Sn2S2SeTe (space group P3m1), Bi substituting for Te, under -2% of biaxial strain in the (0001) plane (on the ordered crystal's own axes), 1 in 4 | DFT-LDA | ΔE_sub 0.04 eV
Ga3AlP4 (space group Amm2), S substituting for P (next to 4 Ga), 1 in 16 | PET-OMAD-S (machine-learned potential) | ΔE_sub -0.44 eV
TlPF6 (space group R-3m), Pb substitutional on Tl, on 1 of 4 sublattice sites | PET-OMat-S (machine-learned potential) | ΔE_sub 1.56 eV
CdZnSn2O6 (cadmium zinc tin oxide) (space group R3), Al substitutional on Cd, on 1 of 4 sublattice sites | DFT-LDA (remark: doubtful) | ΔE_sub -3.10 eV